DFT results

Task: estimate the PBEsol result for Y6AlGaSe4 (C2/m) (+0.5% (001) biaxial strain).
Answer: density of states within about 0.4 eV of the Fermi level 0.281 states/eV per atom, energy relative to the unstrained cell 0.426 meV/atom and mean in-plane stress, positive in tension 0.524 GPa

Task: estimate the r²SCAN result for Hf3Ta5V4 (I4mm).
Answer: density of states within about 0.4 eV of the Fermi level 1.233 states/eV per atom, highest zone-centre vibration of the computed cell 264.2 cm⁻¹ and energy of mixing from Ta2V and Hf2V in the P4/nmm structure 43.29 meV/atom

Q: What does r²SCAN+SOC give for Hf2ZrTaTi8 (C2/m)?
A: The density of states within about 0.4 eV of the Fermi level is 1.060 states/eV per atom.

Task: estimate the BEEF-vdW result for Ni3AgAu2In6 (R-3).
Answer: density of states within about 0.4 eV of the Fermi level 0.496 states/eV per atom and energy of mixing from NiAuIn2 and NiAgIn2 in the P-3m1 structure 1.209 meV/atom

Task: estimate the vdW-DF3-opt2 result for CaIn4Bi2 (C2/m).
Answer: density of states within about 0.4 eV of the Fermi level 0.495 states/eV per atom

Task: estimate the LDA result for α-ditantalum carbide.
Answer: density of states within about 0.4 eV of the Fermi level 0.294 states/eV per atom

Q: What does r²SCAN give for Ca2AlF8 (C2/m) (+1.5% [100]/[010] shear strain)?
A: The density of states within about 0.4 eV of the Fermi level is 1.053 states/eV per atom, the energy relative to the unstrained cell is 0.141 meV/atom and the shear stress is 0.239 GPa.

Task: estimate the vdW-DF3-opt1 result for Nb2Mo3Si (Cmmm).
Answer: density of states within about 0.4 eV of the Fermi level 0.768 states/eV per atom and energy of mixing from Nb5Si and Mo5Si in the Cmmm structure -42.82 meV/atom

Q: What does BEEF-vdW give for Ca3Pd6SnPb2 (Immm)?
A: The density of states within about 0.4 eV of the Fermi level is 0.470 states/eV per atom.

Q: What does HSEsol give for MnPt5 (P2/m)?
A: The density of states within about 0.4 eV of the Fermi level is 0.475 states/eV per atom, the spin polarisation near the Fermi level is 15.57 % and the largest spin moment on one atom is 4.307 μB.

Task: estimate the SCAN result for Mg3Cu3S4Te2 (P3m1) (at 1 GPa).
Answer: density of states within about 0.4 eV of the Fermi level 0.558 states/eV per atom

Task: estimate the r²SCAN result for MnCoNi10 (C2/m).
Answer: density of states within about 0.4 eV of the Fermi level 0.902 states/eV per atom, spin polarisation near the Fermi level -68.41 %, highest zone-centre vibration of the computed cell 308.6 cm⁻¹, largest spin moment on one atom 3.596 μB and energy of mixing from MnNi5 and CoNi5 in the Cmmm structure -2.581 meV/atom

Task: estimate the SCAN result for TaRh2Al3 (P4/mmm).
Answer: density of states within about 0.4 eV of the Fermi level 0.322 states/eV per atom

Q: What does r²SCAN give for NbCrMo (Imma)?
A: The density of states within about 0.4 eV of the Fermi level is 1.050 states/eV per atom, the highest zone-centre vibration of the computed cell is 379.0 cm⁻¹ and the energy of mixing from NbCr2 and NbMo2 in the Fd-3m structure is 28.91 meV/atom.

Task: estimate the vdW-DF-cx result for Ta3P5 (Cmcm) (+1.5% (010) biaxial strain).
Answer: density of states within about 0.4 eV of the Fermi level 0.524 states/eV per atom

Task: estimate the PBEsol result for indium monobismuthide (F-43m).
Answer: density of states within about 0.4 eV of the Fermi level 0.130 states/eV per atom and highest zone-centre vibration of the computed cell 141.0 cm⁻¹

Q: What does PBEsol give for B2Al4N3As3 (P3m1)?
A: The density of states within about 0.4 eV of the Fermi level is 0.187 states/eV per atom.

Q: What does LDA give for NbRu2In (Fm-3m)?
A: The density of states within about 0.4 eV of the Fermi level is 0.234 states/eV per atom.

Q: What does MS-B86bl give for YSc3C2 (R-3m)?
A: The density of states within about 0.4 eV of the Fermi level is 0.663 states/eV per atom and the energy of mixing from Y2C and Sc2C in the R-3m structure is 18.75 meV/atom.

Q: What does HSE06 give for La3P2S (C2/m)?
A: The density of states within about 0.4 eV of the Fermi level is 0.243 states/eV per atom.

Task: estimate the rVV10 result for Ti5S2Se6Te2 (P3m1) (+1% (0001) biaxial strain).
Answer: density of states within about 0.4 eV of the Fermi level 0.498 states/eV per atom, energy relative to the unstrained cell 1.735 meV/atom and mean in-plane stress, positive in tension 1.149 GPa

Q: What does r²SCAN give for Sc8Zr2ZnHg (I4/mmm)?
A: The density of states within about 0.4 eV of the Fermi level is 1.274 states/eV per atom, the highest zone-centre vibration of the computed cell is 221.6 cm⁻¹ and the energy of mixing from Sc4ZrZn and Sc4ZrHg in the P4/mmm structure is 7.098 meV/atom.

Q: What does r²SCAN-L give for Nb3WO8 (Pm-3m) (uniaxially strained by +1.6% along [111])?
A: The density of states within about 0.4 eV of the Fermi level is 1.157 states/eV per atom, the energy relative to the unstrained cell is 1.042 meV/atom and the uniaxial stress, positive in tension is 2.461 GPa.

Q: What does LDA give for Ti4AgZn (P4/mmm)?
A: The density of states within about 0.4 eV of the Fermi level is 0.856 states/eV per atom.

Q: What does PBEsol give for MgGe2 (R-3m)?
A: The density of states within about 0.4 eV of the Fermi level is 0.266 states/eV per atom.

Task: estimate the r²SCAN+rVV10 result for ScPdCu2Ni2 (Imm2).
Answer: density of states within about 0.4 eV of the Fermi level 0.732 states/eV per atom and energy of mixing from ScPdNi4 and ScPdCu4 in the F-43m structure -9.896 meV/atom

Task: estimate the OFR2 result for Zr2BiAsSe2 (Cm).
Answer: density of states within about 0.4 eV of the Fermi level 0.215 states/eV per atom

Task: estimate the BLYP result for CaPtIn2 (Cmcm).
Answer: density of states within about 0.4 eV of the Fermi level 0.415 states/eV per atom

Task: estimate the HSEsol+SOC result for W4Mo (P-1).
Answer: density of states within about 0.4 eV of the Fermi level 0.330 states/eV per atom

Task: estimate the PBEsol result for Hf6MoW2Pd3 (Cmmm) (remark: doubtful: it relaxed to a cell whose proportions differ from the given one's by over 8%).
Answer: density of states within about 0.4 eV of the Fermi level 0.682 states/eV per atom, shear modulus (Hill average) 64.21 GPa, Young's modulus (Hill average) 171.4 GPa, highest zone-centre vibration of the computed cell 196.4 cm⁻¹, energy of mixing from Hf2MoPd and Hf2WPd in the P4/mmm structure 0.568 meV/atom and Poisson's ratio (Hill average) 0.335

Task: estimate the r²SCAN result for Nb3Se (Pm-3n).
Answer: density of states within about 0.4 eV of the Fermi level 0.540 states/eV per atom, shear modulus (Hill average) 77.79 GPa, Young's modulus (Hill average) 202.0 GPa, elastic constant C11 271.7 GPa, elastic constant C12 114.9 GPa and elastic constant C44 77.38 GPa

Task: estimate the OFR2 result for Ba2SrMgO (P4/mmm).
Answer: density of states within about 0.4 eV of the Fermi level 0.794 states/eV per atom